Computed values

Crystal & Space group & Case & Theory & Remark & Result \\
\hline
AlN & - & aluminum-site zirconium next to a vacant nitrogen site, charge-state-specific ground-state geometry & DFT (r2SCAN) & not checked against measurements & ΔV_rel (q = +1, E_F = E_V) 5.9 Å³; defect relaxation volume in charge state +1 at E_F = E_CBM 12.7 Å³; dΔE_f/dε for (001) in-plane biaxial strain (positive in tension), q = +1, ε_F = 0 at the VBM -44 meV/%; minimum ∂E_form/∂ε over orientations, uniaxial tension along [100] with lateral relaxation, charge state +1, Fermi level at E_v -28 meV/%; strain coefficient of the formation energy (tension positive) for uniaxial loading along [100] with free lateral relaxation, most positive over orientations, charge +1, Fermi level at E_V 9 meV/% \\
clean Co(0001) surface & - & surface Co atom (bonded to 9 Co, and to Cl of the adsorbate; level with the adsorbate-free surface's top heavy atom; one of 2 alike) beside reacted ClF3 (split into Cl (on Co) and 3 × F (on Co)), coverage = 1.19/nm2 & RPBE ΔSCF on r2SCAN+rVV10 geometries & its lab check passed, but had no case like this; its calibration, in a metal, may not carry over; other products may be lower; about the mean of a spin-split line & Co 2p3/2 core-electron binding energy (CEBE) from E_F on a scale anchored to one measured line 778.04 eV \\
amorphous InGaZnO4 (cooled at 3 K/ps) & - & O atom (bonded to 1 In, 1 Ga and 1 Zn; 3.34 Å from the defect) at interstitial H (charge -1; as H on metal; nearest metals Zn at 1.8 Å, In at 2.0 Å, In at 2.4 Å, Ga at 2.7 Å and Ga at 2.7 Å) & HSE06 on r2SCAN geometries & such values missed their lab check; a learned potential made the glass; usually not the lowest form at this charge & ¹⁷O quadrupole coupling constant (C_Q) 4.91 MHz \\
monoclinic HfZrO4 & Pc & oxygen-site fluorine next to the hydrogen interstitial, polar orthorhombic phase, Hf and Zr in alternate (001) planes, charge -1, spin 1/2, on the O site with 1 Hf and 2 Zr at a mean 2.11 Å, about C1 symmetry, nucleus: Zr with 1 H at 2.04 Å, 6 O at 2.06 to 2.55 Å and 1 F at 2.50 Å, 3.51 Å from the atom with the most spin & PBEsol on HSE06 geometries & this charge is never the stable one & spin-up minus spin-down electron count in the atom's Voronoi cell 0.245 electrons \\